First-principles data

- W4Te3S5 (Cm): hybrid DFT (HSE06) (remark: doubtful: it includes the strain energy of another functional's geometry) E_mix (ref. WS2 and WTe2, both P63/mmc) 26.93 meV/atom